First-principles data

Mg4Ag3In (P4/mmm), Tl-for-In substitution, substituted fraction x = 1/4 by r2SCAN -> substitution energy 0.25 eV
Au5Ga2Ge2 (C2/m), Si-for-Ga substitution, substituted fraction x = 1/6 by PET-OMat-S (machine-learned potential) -> substitution energy 0.56 eV
MgLa2Zn3Ga4 (C222), Sn-for-Ga substitution (site 2 of 3), substituted fraction x = 1/12 by PET-MAD-S 1.6 (machine-learned potential) -> substitution energy 0.18 eV
Mg6RhAg (C2/m), Au-for-Mg substitution (13-fold site), substituted fraction x = 1/24 by PBEsol -> substitution energy -0.38 eV
BaCoGa6 (P4/mmm), Ni-for-Co substitution, substituted fraction x = 1/4 by r²SCAN+rVV10 -> substitution energy -0.86 eV
Pt8In2P (Cmmm), Ge substituting for In, 1 in 6 by PBEsol -> substitution energy 0.53 eV
Ba2LaTi3O9 (P2/m), Hf substituting for Ti (site 2 of 2), 1 in 6 by PBEsol -> substitution energy -0.33 eV
Ag5ZnIn (P4/mmm), Sn-for-In substitution, substituted fraction x = 1/4 by SevenNet-l3i5 (machine-learned potential) -> substitution energy 0.13 eV
CaRhGe2 (C2/m), Cu-for-Rh substitution, substituted fraction x = 1/8 by rev-vdW-DF2 (remark: doubtful: it includes the strain energy of another functional's geometry) -> substitution energy 0.60 eV
CaYPd4Al2 (P-6m2), Ta-for-Y substitution, substituted fraction x = 1/4 by OFR2 -> substitution energy 2.36 eV
Ni13Au3 (Amm2), Li substituting for Au (next to 2 Au and 10 Ni), 1 in 6 by LDA (remark: doubtful: it includes the strain energy of another functional's geometry) -> substitution energy -0.89 eV
Ga8As3Sb5 (Amm2), Se-for-Sb substitution (site 3 of 4), substituted fraction x = 1/10 by BEEF-vdW (remark: doubtful) -> substitution energy -0.35 eV
beta-Cr2N (P-31m), Al substituting for Cr, 1 in 18 by r²SCAN+rVV10 -> substitution energy -0.26 eV
Sc2Rh5CuB2 (P4/mbm), Ni-for-Cu substitution, substituted fraction x = 1/4 by vdW-DF2 (remark: doubtful: it includes the strain energy of another functional's geometry) -> substitution energy 0.26 eV
In2GaAs2Sb (P-3m1), Si-for-Ga substitution, substituted fraction x = 1/4 by PET-OMat-S (machine-learned potential) -> substitution energy 0.38 eV
W2Rh9Zn (P4/mmm), In-for-Zn substitution, substituted fraction x = 1/4 by r²SCAN+D3(BJ)-ATM -> substitution energy -0.27 eV
In6Al2P5As3 (P1), Si-for-Al substitution (next to 2 As and 2 P), substituted fraction x = 1/4 by PBEsol (remark: doubtful) -> substitution energy 1.50 eV
orpiment (As2S3) (P21/c), Br substituting for S (site 1 of 3), 1 in 24 by r²SCAN+D3(BJ) -> substitution energy 0.82 eV
MgCd2Hg2Te5 (F222), Sb-for-Te substitution (next to 4 Hg), substituted fraction x = 1/15 by r²SCAN-L (remark: doubtful: it includes the strain energy of another functional's geometry) -> substitution energy 1.08 eV
HfW2C2 (R-3m), P substituting for C, 1 in 14 by MACE-MPA-0 (machine-learned potential) -> substitution energy 0.88 eV
HfTe3 (P2_1/m), Na-for-Hf substitution, substituted fraction x = 1/8 by vdW-DF3-opt1 (remark: doubtful: it includes the strain energy of another functional's geometry) -> substitution energy 2.58 eV
Y2CoNi3As4 (C222), Sb-for-As substitution (site 3 of 3), substituted fraction x = 1/12 by HSE06 -> substitution energy 0.63 eV
AmSb (R-3m), Zr-for-Am substitution, substituted fraction x = 1/14 by PBEsol -> substitution energy -0.04 eV
HfSn3SSe7 (P3m1), Sb-for-Se substitution (site 4 of 7), substituted fraction x = 1/21 by rev-vdW-DF2 -> substitution energy 1.46 eV
MgScInS4 (Imma), Te-for-S substitution (next to 1 In, 1 Mg and 2 Sc), substituted fraction x = 1/16 by HSE06 (remark: doubtful: it includes the strain energy of another functional's geometry) -> substitution energy 1.41 eV
Cu2HgGeS2Te2 (Fmm2), Mg-for-Cu substitution, substituted fraction x = 1/8 by HSE06 -> substitution energy -0.98 eV
La4Zn3Si5 (P-6m2), Ag-for-Zn substitution (site 1 of 2), substituted fraction x = 1/9 by PBEsol (remark: doubtful) -> substitution energy 0.39 eV
Sn2AsTe (P-3m1), Se-for-Te substitution (site 2 of 2), substituted fraction x = 1/9 by HSE06 -> substitution energy -0.23 eV
Fe3Al (Fm-3m), Ni-for-Al substitution, substituted fraction x = 1/8 by LDA (remark: doubtful: it includes the strain energy of another functional's geometry) -> substitution energy 1.56 eV
Hf2S3Se (P3m1), As substituting for S (site 1 of 3), 1 in 12 by rev-vdW-DF2 -> substitution energy 2.78 eV
Y2IrIn (P4/mmm), Zn-for-In substitution, substituted fraction x = 1/8 by PBEsol -> substitution energy 0.56 eV
Sc4Al3N7 (C2/m), Zn-for-Al substitution (site 1 of 2), substituted fraction x = 1/9 by LDA (remark: doubtful: it includes the strain energy of another functional's geometry) -> substitution energy 3.93 eV